At the DFT-HSE06 level, the orthorhombic Ta4Pd(010) surface [#69] (6.7-Å-thick slab) (remark: doubtful: it includes the strain energy of another functional's geometry) shows a surface energy γ of 2.46 J m⁻².
According to DFT (LDA), the 9R Cu(10-11) surface (10.8-Å-thick slab) has an electronic density of states near the Fermi level (within about 0.2 eV) of 0.297 states/eV per atom.
According to DFT-HSE06, the orthorhombic CdHg3ZnTe5(100) surface [#44] (6.8-Å-thick slab) has a VBM depth below vacuum of 5.39 eV.
At the optB88-vdW level, a sheet of VSe2 [P-6m2] (2 layers) shows a magnetization M of 0.29 μ_B/atom.
According to r²SCAN+SOC, tetragonal BaCaZnN2 [#107] (remark: doubtful) has a harmonic mean of the directional hole effective masses of 1.005 m_0.
At the rev-vdW-DF2 level, Zn_Ga in hexagonal Ti4GaC2S [#187] (1 in every 4 substituted) shows an electronic density of states near the Fermi level (within about 0.4 eV) of 0.401 states/eV per atom.
At the TASK level, Se_W in scheelite SrWO4 [#88] (1 in every 4 substituted) shows a calculated largest eigenvalue gap in the neighborhood of the Fermi level of 5.501 eV and a calculated energy of the lowest unoccupied state relative to the highest occupied state of 5.501 eV.
At the r²SCAN+rVV10 level, W substituting for V in NbVFe2 [P4/mmm] (1 in 8) (remark: doubtful) shows an electronic density of states near the Fermi level (within about 0.4 eV) of 0.820 states/eV per atom, a degree of spin polarisation around E_F of 21.91 %, a net spin magnetic moment per cell of 19.32 μ_B and a highest spin moment of any atom of 2.233 μ_B.